DFT results

Q: What does r2SCAN+rVV10 give for a free-standing (011) film of 12 cation layers cut from polar orthorhombic (Pca21) HfO2 (polar axis c, 1×2 cell, with 1 × (O²⁻ added on the positive face and O²⁻ taken off on the negative face) per 74 Å² cell) (remark: not checked against measurements)?
A: The bulk-referenced out-of-plane strain between cation planes 1 and 2 (labeled from the face with positive bound polarization charge) is -16.8 %, the bulk-referenced out-of-plane strain between cation planes 2 and 3 (labeled from the face with positive bound polarization charge) is 5.1 %, the bulk-referenced out-of-plane strain between cation planes 3 and 4 (labeled from the face with positive bound polarization charge) is -2.3 %, the bulk-referenced out-of-plane strain between cation planes 4 and 5 (labeled from the face with positive bound polarization charge) is 0.6 %, the bulk-referenced out-of-plane strain between cation planes 5 and 6 (labeled from the face with positive bound polarization charge) is -0.7 % and the bulk-referenced out-of-plane strain between cation planes 6 and 7 (labeled from the face with positive bound polarization charge) is 0.3 %.

Q: What does r2SCAN+rVV10 give for a freestanding ZrO2 membrane with (100) faces and 6 cation layers, derived from the monoclinic P21/c polymorph (-3% in-plane biaxial strain, unpassivated) (remark: this method missed its lab check)?
A: The Δd_1,2/d_bulk (cation layers counted from the surface, average of both surfaces) is -1.6 %, the Δd_2,3/d_bulk (cation layers counted from the surface, average of both surfaces) is 0.4 % and the Δd_3,4/d_bulk (cation layers counted from the surface, average of both surfaces) is -0.3 %.

Q: What does r2SCAN+rVV10 give for a freestanding Hf0.5Zr0.5O2 membrane with (110) faces and 4 cation layers, derived from the monoclinic P21/c polymorph (interleaved Hf and Zr atomic planes, adsorbate-free) (remark: this method missed its lab check)?
A: The Δd_1,2/d_bulk (cation layers counted from the surface, average of both surfaces) is -21.6 % and the Δd_2,3/d_bulk (cation layers counted from the surface, average of both surfaces) is 14.7 %.